Calculated properties

| formula | system | method | remark | result |
|---|---|---|---|---|
| hydroxylated rutile SnO2(110) (4.7 terminal OH nm⁻², 4.7 bridging OH nm⁻²) | reaction O-H* + O-SnBr3* → (O)2SnBr2* + HBr (later ligand exchange; following O-H* + SnBr4 → O-SnBr3* + HBr; the grafted Sn is bonded to one O and one OH of the surface), in-plane supercell area 1.29 nm² | r2SCAN+rVV10 | sensitive to the slab's thickness | net Bader charge of the reacting O atom at the saddle point -1.26 e; net Bader charge of the reacting H atom at the saddle point 0.17 e; net Bader charge of the reacting Sn atom at the saddle point 2.11 e; net Bader charge of the reacting Br atom at the saddle point -0.16 e |
| fluorinated α-Al2O3(0001), with 5.1 terminal F and 5.1 bridging F per nm² | etch step *AlF2 + HCl(g) → *AlF2-Cl + H (on 1 O) (HCl splitting its H-Cl bond), 1.37 nm² cell | r2SCAN+rVV10 | charges from the smooth valence density | net Bader charge on the O atom involved in the reaction at the transition state -1.56 e; net Bader charge on the Al atom involved in the reaction at the transition state 2.50 e; net Bader charge on the Cl atom involved in the reaction at the transition state -0.54 e; net Bader charge on the H atom involved in the reaction at the transition state 0.47 e |